DFT results

Formula & Symmetry & Functional & Density of states within about 0.2 eV of the Fermi level [states/eV per atom] & Mean Fermi velocity [10⁵ m/s] \\
\hline
fluorite-type PtIn2 & - & PBE & 0.394 & 11.02 \\
B2 cobalt aluminide & #221 & PBEsol & 0.439 & 3.139 \\